First-principles data

Li7O6Sb (R3) was studied in r2SCAN, where its first-neighbor distance r(Li–O) equals 1.85 angstrom and its first-neighbor distance r(Sb–O) equals 1.99 angstrom. FO4PTi (C2/c) was studied in r2SCAN, where its first-neighbor distance r(P–O) equals 1.53 angstrom, its first-neighbor distance r(Ti–O) equals 1.90 angstrom and its first-neighbor distance r(Ti–F) equals 1.95 angstrom. H-LaBO3 (P21/m) was studied in r2SCAN, where its first-neighbor distance r(B–O) equals 1.37 angstrom and its first-neighbor distance r(La–O) equals 2.41 angstrom. Within r2SCAN, AlH6LiMg (P321) is found to have a first-neighbor distance r(Al–H) of 1.73 angstrom, a first-neighbor distance r(Li–H) of 1.85 angstrom and a first-neighbor distance r(Mg–H) of 1.91 angstrom. Within r2SCAN, fergusonite LuNbO4 is found to have a first-neighbor distance r(Nb–O) of 1.86 angstrom and a first-neighbor distance r(Lu–O) of 2.27 angstrom. 3R-Se2W was studied in r2SCAN+rVV10, where its first-neighbor distance r(W–Se) equals 2.53 angstrom. Within r2SCAN+U, O9P2V2 (Pbcn) is found to have a first-neighbor distance r(P–O) of 1.50 angstrom and a first-neighbor distance r(V–O) of 1.62 angstrom. BaBeF4 (Pnma) was studied in r2SCAN, where its first-neighbor distance r(Be–F) equals 1.53 angstrom and its first-neighbor distance r(Ba–F) equals 2.68 angstrom. AuPO4 (C2/c) was studied in r2SCAN, where its first-neighbor distance r(P–O) equals 1.54 angstrom and its first-neighbor distance r(Au–O) equals 1.98 angstrom. Sn2Te5 (C2/m) was studied in r2SCAN+rVV10, where its first-neighbor distance r(Sn–Te) equals 2.84 angstrom and its shortest Te–Te bond length equals 2.88 angstrom. cubic perovskite NbO3Sr was studied in r2SCAN, where its first-neighbor distance r(Nb–O) equals 2.02 angstrom and its first-neighbor distance r(Sr–O) equals 2.86 angstrom. YScGe2O7 (C2) was studied in r2SCAN, where its first-neighbor distance r(Ge–O) equals 1.74 angstrom, its first-neighbor distance r(Sc–O) equals 2.09 angstrom and its first-neighbor distance r(Y–O) equals 2.22 angstrom. Within r2SCAN, O5SiSr3 (I4/mcm) is found to have a first-neighbor distance r(Si–O) of 1.63 angstrom and a first-neighbor distance r(Sr–O) of 2.48 angstrom. La2O5Re (I4/m) was studied in r2SCAN, where its first-neighbor distance r(Re–O) equals 1.92 angstrom and its first-neighbor distance r(La–O) equals 2.41 angstrom. O5SiSrTi (C2/c) was studied in r2SCAN, where its first-neighbor distance r(Si–O) equals 1.64 angstrom, its first-neighbor distance r(Ti–O) equals 1.86 angstrom and its first-neighbor distance r(Sr–O) equals 2.41 angstrom. Sb8Se3 (R-3m) was studied in r2SCAN+rVV10, where its first-neighbor distance r(Sb–Se) equals 2.84 angstrom and its shortest Sb–Sb bond length equals 2.88 angstrom. AgCs2NbSe4 (Fddd) was studied in r2SCAN+rVV10, where its first-neighbor distance r(Nb–Se) equals 2.42 angstrom, its first-neighbor distance r(Ag–Se) equals 2.63 angstrom and its first-neighbor distance r(Cs–Se) equals 3.62 angstrom. MnO6TeZn (P-31c) was studied in r2SCAN+U, where its first-neighbor distance r(Mn–O) equals 1.90 angstrom, its first-neighbor distance r(Te–O) equals 1.93 angstrom and its first-neighbor distance r(Zn–O) equals 2.15 angstrom. As2Mg2Zn (P3m1) was studied in r2SCAN, where its first-neighbor distance r(Zn–As) equals 2.54 angstrom and its first-neighbor distance r(Mg–As) equals 2.57 angstrom. CaBe2Ge2-type As2Ni2Sm was studied in r2SCAN, where its first-neighbor distance r(Ni–As) equals 2.36 angstrom and its first-neighbor distance r(Sm–Ni) equals 3.11 angstrom. Within r2SCAN+rVV10, rucklidgeite (Bi2PbTe4) is found to have a first-neighbor distance r(Bi–Te) of 3.07 angstrom and a first-neighbor distance r(Pb–Te) of 3.22 angstrom. Within r2SCAN+U, natalyite (NaO6Si2V) is found to have a first-neighbor distance r(Si–O) of 1.60 angstrom, a first-neighbor distance r(V–O) of 1.95 angstrom and a first-neighbor distance r(Na–O) of 2.36 angstrom. Within r2SCAN, Ag6F12Sn (R-3) is found to have a first-neighbor distance r(Sn–F) of 1.98 angstrom and a first-neighbor distance r(Ag–F) of 2.19 angstrom. Within r2SCAN+rVV10, Cl3HgNa (Pnma) is found to have a first-neighbor distance r(Hg–Cl) of 2.34 angstrom and a first-neighbor distance r(Na–Cl) of 2.71 angstrom. Ba3MnO6Sb2 (P-3m1) was studied in r2SCAN+U, where its first-neighbor distance r(Sb–O) equals 2.02 angstrom, its first-neighbor distance r(Mn–O) equals 2.18 angstrom and its first-neighbor distance r(Ba–O) equals 2.81 angstrom. O4PtV (I41md) was studied in r2SCAN, where its first-neighbor distance r(V–O) equals 1.92 angstrom and its first-neighbor distance r(Pt–O) equals 1.98 angstrom. 2H-AgFeO2 (P63/mmc) was studied in r2SCAN+U, where its first-neighbor distance r(Fe–O) equals 2.03 angstrom and its first-neighbor distance r(Ag–O) equals 2.09 angstrom. Within r2SCAN+U, Ni2O5S (C2/m) is found to have a first-neighbor distance r(S–O) of 1.45 angstrom and a first-neighbor distance r(Ni–O) of 1.91 angstrom. Y3IrAl3Si2 (P-62m) was studied in r2SCAN, where its first-neighbor distance r(Ir–Al) equals 2.64 angstrom, its first-neighbor distance r(Al–Si) equals 2.72 angstrom and its first-neighbor distance r(Y–Ir) equals 2.88 angstrom. Within r2SCAN, Sn(AsO4)F (Pnma) is found to have a first-neighbor distance r(As–O) of 1.68 angstrom, a first-neighbor distance r(Sn–O) of 2.00 angstrom and a first-neighbor distance r(Sn–F) of 2.06 angstrom. Within r2SCAN, Co3Rb2S4 (Ibam) is found to have a first-neighbor distance r(Co–S) of 2.29 angstrom and a first-neighbor distance r(Rb–S) of 3.43 angstrom. Within r2SCAN, Ba4Ir3LaO12 (C2/m) is found to have a first-neighbor distance r(Ir–O) of 1.92 angstrom, a first-neighbor distance r(La–O) of 2.32 angstrom and a first-neighbor distance r(Ba–O) of 2.72 angstrom.